Calculated properties

[r2SCAN+SOC] monoclinic HfTi3Mo2C4N2 (C2, no. 5) (remark: doubtful: it includes the strain energy of another functional's geometry): formation energy per atom = -0.99 eV atom⁻¹
[PBEsol+D3] orthorhombic CdAlInO4 (Imma, no. 74) (remark: doubtful: it includes the strain energy of another functional's geometry): formation energy per atom = -2.04 eV atom⁻¹
[HSE] tetragonal Fe2Ni3Cu (P4/mmm, no. 123) (remark: doubtful: it includes the strain energy of another functional's geometry): formation energy per atom = -0.08 eV atom⁻¹
[WC] monoclinic SrMg5Se6 (C2/m, no. 12) (remark: doubtful: it includes the strain energy of another functional's geometry): formation energy per atom = -1.46 eV atom⁻¹
[rev-vdW-DF2] D019 Ti3Sn (P63/mmc) (remark: doubtful: it includes the strain energy of another functional's geometry): formation energy per atom = -0.32 eV atom⁻¹
[r²SCAN] orthorhombic Mg2Zn6SeS3Te4 (Fmm2, no. 42): formation energy per atom = -0.84 eV atom⁻¹
[r²SCAN] tetragonal Ir5InGa4 (P4/mmm, no. 123): formation energy per atom = -0.39 eV atom⁻¹
[r2SCAN+D3(BJ)] Cu2CdGeSSe3 (Cm): formation energy per atom = -0.44 eV atom⁻¹
[MACE-MPA-0 (machine-learned potential)] La2PtPdAsP (Cm): formation energy per atom = -1.33 eV atom⁻¹
[PET-OMAD-S (machine-learned potential)] CdZn2S3 (P31m): formation energy per atom = -0.75 eV atom⁻¹
[LDA] monoclinic Sn3S4Se2 (C2/m, no. 12), 2D sheet, 1 layer (remark: doubtful: it includes the strain energy of another functional's geometry): formation energy per atom = -0.42 eV atom⁻¹
[vdW-DF2] Pd4Te (P-421c) (remark: doubtful: it includes the strain energy of another functional's geometry): formation energy per atom = 0.04 eV atom⁻¹
[PET-MAD-S 1.6 (machine-learned potential)] orthorhombic Nb2Sn3Pb (Fdd2, no. 43): formation energy per atom = -0.05 eV atom⁻¹
[r²SCAN] trigonal Co6NiCu3 (P3m1, no. 156): formation energy per atom = 0.06 eV atom⁻¹
[r²SCAN] monoclinic BaScCuSe3 (P21/m, no. 11): formation energy per atom = -1.72 eV atom⁻¹
[MACE-MPA-0+D3(BJ) (machine-learned potential)] monoclinic LiH4PCO3 (P21/c, no. 14): formation energy per atom = -1.42 eV atom⁻¹
[SevenNet-0 (machine-learned potential)] monoclinic Hf2ZrS4Te2 (C2/m, no. 12) (remark: doubtful: it includes the strain energy of another functional's geometry): formation energy per atom = -1.32 eV atom⁻¹
[GGA-PBEsol] triclinic V4Al5Ga (P-1, no. 2): formation energy per atom = -0.22 eV atom⁻¹
[OFR2] orthorhombic Ca2Sr6NiPd (Amm2, no. 38) (remark: doubtful: it includes the strain energy of another functional's geometry): formation energy per atom = -0.12 eV atom⁻¹
[GGA-PBEsol] hexagonal Y2Pd6Sb3 (P-62m, no. 189): formation energy per atom = -0.68 eV atom⁻¹
[GGA-PBEsol] monoclinic Sr3Pd2Sn3 (C2/m, no. 12): formation energy per atom = -0.71 eV atom⁻¹
[r²SCAN] hexagonal MnFe5 (P6/mmm, no. 191) (remark: doubtful: it includes the strain energy of another functional's geometry): formation energy per atom = 0.78 eV atom⁻¹
[HSE] orthorhombic TaNbPt4Al10 (Cmmm, no. 65): formation energy per atom = -0.72 eV atom⁻¹
[r²SCAN] hexagonal BaTiO3 (P63/mmc, no. 194): formation energy per atom = -3.40 eV atom⁻¹; vs measured: BaTiO3 (P4mm): formation enthalpy -397.6 kcal/mol (298 K)
[LDA] tetragonal In4GaNAs4 (I-4, no. 82) (remark: doubtful: it includes the strain energy of another functional's geometry): formation energy per atom = -0.19 eV atom⁻¹
[r²SCAN] orthorhombic MgY3Ir2RhZn2 (Amm2, no. 38): formation energy per atom = -0.74 eV atom⁻¹
[vdW-DF3-opt1] orthorhombic Ti6Ir5 (Cmmm, no. 65) (remark: doubtful: it includes the strain energy of another functional's geometry): formation energy per atom = -0.78 eV atom⁻¹
[HSE] triclinic CoNiPt2Se8 (P1, no. 1) (remark: doubtful: it includes the strain energy of another functional's geometry): formation energy per atom = -0.39 eV atom⁻¹
[BEEF-vdW] hexagonal Mg6Y6PdPtAg2Al2 (P-6, no. 174): formation energy per atom = -0.46 eV atom⁻¹
[PET-MAD-S 1.6+D3(BJ) (machine-learned potential)] rhombohedral ZnSnF6 (R-3, no. 148): formation energy per atom = -2.72 eV atom⁻¹
[PET-OMat-S (machine-learned potential)] orthorhombic V3Ir5 (Amm2, no. 38): formation energy per atom = -0.49 eV atom⁻¹
[BLYP] La6RhSn2 (P-62m) (remark: doubtful: it includes the strain energy of another functional's geometry): formation energy per atom = -0.54 eV atom⁻¹